DFT results

When trigonal ordered ZnGeTe0.25Se0.75 in P3m1 is calculated with LDA, the volume is 19 Å³/atom.
When a (110)-oriented monoclinic Ta8Nb3 surface in C2/m (film thickness 8.9 Å) is calculated with r2SCAN, the surface energy is 2.7 J/m2.